First-principles data

Crystal; System; Functional; Remark; Result
uncovered amorphous InGaZnO4 surface; one impact of a neutral 15 eV Ar atom, incident along the surface normal, impact point 0.1 Å from the centre of the widest gap among the topmost atoms, path 1.13 Å from O at 1.8 Å below the top and 1.83 Å from Zn at 2.4 Å below the top, substrate at 0 K, depths relative to the highest host atom, positive downward; r²SCAN molecular dynamics; "one trajectory, not a mean; a learned potential made the glass"; "depth of the projectile at t = 58 fs 2.08 Å; depth of the projectile at t = 87.4 fs 2.56 Å; depth of the projectile at t = 165.4 fs 1.11 Å; depth of the projectile at t = 228.4 fs -0.44 Å; depth of the projectile at t = 270.4 fs -1.46 Å"
Cl-covered Si0.5Ge0.5(100)(2×1) (two Cl per dimer, one on each atom); one impact of a neutral 25 eV Xe atom, vertical incidence, aimed 0.1 Å from the highest Si, line passing 0.64 Å from an Cl at z = +1.9 Å and 0.10 Å from an Si at z = 0 (z up from the top), slab 0 K, depth below the host's top atom, negative above; r²SCAN molecular dynamics; one trajectory, not a mean; "depth of the projectile at t = 1.3 fs -5.96 Å; depth of the projectile at t = 11.6 fs -5.34 Å; depth of the projectile at t = 22.3 fs -4.69 Å; depth of the projectile at t = 33.4 fs -4.04 Å; depth of the projectile at t = 43.3 fs -3.53 Å; depth of the projectile at t = 46.2 fs -3.41 Å"